DFT results

Within HSE06, a LiBa3Ru2O9(001) slab [No. 63] (Li-terminated, with BaO3 beneath, from the bulk band edges) is found to have an ionization energy of 4.68 eV.